Ba5Bi2P (C2/c), (100) surface, ending in Ba over Ba and Bi and, on the other side, ending in Ba over Bi
functional: r²SCAN+rVV10
mean surface excess energy per unit area: 0.54 J m-2
mean tensile surface stress averaged over in-plane directions: 0.6 N/m

C15 HfMo₂, (111) face, top layer a half layer of Mo, then Hf
functional: r2SCAN
surface energy σ: 3.10 J m-2

wolframite-type GaTaO₄, (010) face, top layer 2 O, then Ga, from the bulk band edges
functional: HSE06
electron affinity: 3.31 eV

orthorhombic perovskite ScAlO₃, Mg_Al
functional: r²SCAN with HSE06 band edges
remark: further charges may be stable
spectral width of the emission at T = 300 K (e⁻ capture, initial q = 0): 0.74 eV